According to HSE06 hybrid DFT, a nanosheet of Fe₂NbTe₃ [No. 11] (1-layer) (remark: doubtful: it includes the strain energy of another functional's geometry) has an energy of formation of -0.34 eV per atom.
According to mBEEF, a (10-10)-oriented surface of Al₃RhRu₂ [No. 164] (7.3 Å thick film) (remark: doubtful: it includes the strain energy of another functional's geometry) has a surface energy of 2.88 J/m².